Simulation summary

We ran r²SCAN+rVV10 on the reaction Ge-Se + NH3 → Ge-NH2 + H-Se of one molecule with one Ge-Se bond in non-crystalline GeSe<sub>2</sub> (at one 2.37 Å bond picked for a low transition state, with the attacked Ge bonded to 4 Se, and the leaving Se to 2 Ge at an angle of 101° to the bond, in the product) (remark: a learned potential made the glass) and found that its Ge(attacked)–Se(leaving) distance is 3.92 Å, its distance between the attacked Ge and the N of the molecule is 1.82 Å, its r(N_mol···H_transferred) is 4.46 Å and its interatomic distance between the departing Se and the migrating H is 1.48 Å.